Simulation summary

formula; space group; system; method; remark; result; experiment
Si-I; -; interstitial Zn atom, charge state +1, 1 unpaired electron, free-carrier scattering neglected, defect concentration 1 × 10²⁰ cm⁻³; HSE06 (partly with r²SCAN force constants) + T-matrix and Boltzmann transport; "the same calculation in r2SCAN missed its lab check on dopants that give free carriers; leaves out scattering by the defect's spin or reorientation"; "reduction of the lattice thermal conductivity at 300 K 53 %; added thermal resistivity at 300 K 6.6 m K/kW"; -
α-WCl6; -; -; RPBE//rev-vdW-DF2; "not checked against measurements; has imaginary modes"; energy of formation -0.79 eV per atom; formation enthalpy = -602.5 kJ/mol (298 K)
gas-phase reaction Ga(acac)3 → Ga(acac)2 + acac; -; acac: acetylacetonato; a collision-limit estimate on PBE0-D3(BJ); not checked against measurements; "log10 of an upper bound on the high-pressure rate constant in s⁻¹ (200 °C) -20.7; log10 of an upper bound on the high-pressure rate constant in s⁻¹ (300 °C) -13.4; log10 of an upper bound on the high-pressure rate constant in s⁻¹ (400 °C) -8.3"; -
NiAl; Pm-3m; W on Ni's site, rich limits set by the pure elements or spontaneous vacancies, ignoring other compounds; optB86b-vdW on r²SCAN geometries; not checked against measurements; "solution energy (Ni-rich, W from bulk W) 2.58 eV; solution energy (Al-rich, W from bulk W) 1.52 eV"; -
otherwise clean Ge (001)-2×1 surface with −1.5% in-plane lattice strain; -; "reaction PH2* → PH* + H* (decomposition of an adsorbed fragment; the group's H moves to a surface Ge atom that is two bonds from its site, and its P atom bonds to a surface Ge atom that is two bonds from its site) at the two atoms of one dimer (Ge-PH2 and Ge-H), 2.48 nm² surface cell"; rev-vdW-DF2//r²SCAN+rVV10; "not checked against measurements; a state with two lone dangling bonds may have a lower, spin-polarized form"; reaction energy 0.70 eV; -
rearranged form of bare monoclinic HfO2(001); -; recoil ejection of O from the surface, oxygen at the very top of the slab, attached through 2 O–Hf bonds, recoiling perpendicularly outward, 0 K, 1.06 nm² cell; r²SCAN molecular dynamics; not checked against measurements; "threshold recoil energy 10.2 eV; ratio of the threshold recoil energy to the frozen-atom removal energy 1.05"; -
Si–Si scission by aqueous HF/CH3COOH in Si(OH)3-SiH3 (Si cluster model); -; 3 additional explicit water molecules, 1 M preassociated etchant, associative pathway; PBE0-D3(BJ)/SMD//B3LYP-D4; "this method missed its lab check; the change with temperature is unreliable"; log10 of the Eyring rate per bond in s⁻¹ (80 °C, 1 mol/L of preassociated etchant) 1.0; -
gas-phase dissociation AlMe2(tBu)⁻ → AlMe(tBu)⁻ + CH3; -; -; ωB97M-V//ωB97X-D3(BJ); "not checked against measurements; the ion is at best metastable"; dissociation energy at 0 K 2.51 eV; -
the gas-phase dissociation SnFI → SnI + F; -; -; PBE0-D3(BJ)//ωB97X-D3(BJ); not checked against measurements; bond dissociation energy at 0 K 4.83 eV; -
loss of one H atom from adsorbed SiH2I2 to the Cu(111) surface, leaving SiHI2* and H*; -; -; rev-vdW-DF2; "this method missed its lab check; the barrier may be far too high, as the path may not begin at the reactant's lowest pose; it probably has a faster way to split; only an estimate, as no saddle converged; a reactant or product has no intact minimum"; energy of the transition state relative to the gas-phase reactant -1.53 eV; -
cubic Al2Pt; Fm-3m; one C atom captured by the Al monovacancy, C next to 4 Al and 1 Pt, host Pt displaced off the lattice sites, including the vacancy's formation, C taken from diamond, removed Al referred to the pure element; r²SCAN; not checked against measurements; solution energy (without zero-point energy) 4.09 eV; -
wurtzite AlN; -; O on the N site adjacent to the N vacancy, charge -1, spin 1/2, about Cs symmetry, nucleus: Al with 3 N at 1.92 to 1.93 Å and 1 Al at 2.61 Å, 2.61 Å from the atom with the most spin; PBEsol on HSE06 geometries; -; "quadrupole coupling eQVzz/h of ²⁷Al -6.21 MHz; net spin on the atom (in its Voronoi cell) 0.044 electrons"; -
interstitial C at the Σ9 (114)[1-10] symmetric tilt grain boundary in bcc Mo; -; one C atom per 0.21 nm² of boundary, pulled along its normal at 0 K with the lateral lattice held, 36-site bicrystal 4.5 Å across at its narrowest with boundaries 14 Å apart, strain counted from the clean bicrystal's length, tension positive; r²SCAN; not fully relaxed; "normal stress (at 19.5% strain) 25.3 GPa; normal stress (at 21% strain) 24.9 GPa"; -
clean (110) surface of tungsten; -; "reaction Ru(tmm)(CO)3 → C7H5O3Ru* + H* (by C-H scission; Ru(tmm)(CO)3 = tricarbonyl(trimethylenemethane)ruthenium) at a full inhibitor layer of acetic acid (bound by AcOH → C2H3O2* + ½ H2; 7.4 per nm²), supercell area 1.48 nm², p_gas = 10 Pa"; transition-state theory on optB88-vdW//r²SCAN+rVV10; "not checked against measurements; from a constrained structure, not a true saddle; the inhibitors move aside, over an unknown barrier; with estimated vibrations"; log10 of the rate constant of the reaction from the adsorbed state in s⁻¹ (250 °C) -38.4; -
gaseous Zr(GeH3)Cl3; -; name: trichloro(germyl)zirconium; binary-encounter-Bethe (BEB) theory on Hartree-Fock orbitals with an ωB97M-V threshold; "not checked against measurements; Hartree-Fock's electronic state may differ from DFT's"; "total electron-impact ionization cross section at 70 eV 17.1 Å²; total electron-impact ionization cross section at 100 eV 16.3 Å²; total electron-impact ionization cross section at 200 eV 12.5 Å²; total electron-impact ionization cross section at 500 eV 7.16 Å²; total electron-impact ionization cross section at 1000 eV 4.29 Å²"; -
amorphous gallium-zinc oxide (5:1 Ga:Zn); -; "O atom (bonded to 3 Ga; 3.23 Å from the defect) at interstitial H (charge -1; as H on metal; nearest metals Ga at 1.6 Å, Ga at 2.1 Å, Ga at 3.0 Å, Ga at 3.1 Å and Zn at 3.3 Å)"; r²SCAN; "not checked against measurements; a learned potential made the glass; usually not the lowest form at this charge; includes a lasting rearrangement of the glass; without the cell's charged background, about 0.2 eV higher per unit of positive charge; with the core hole its sign may differ"; "initial-state O 1s binding-energy shift (relative to its element's mean in the defect-free film) -0.05 eV; initial-state O 1s binding-energy shift (relative to the same atom without the defect) 0.22 eV"; -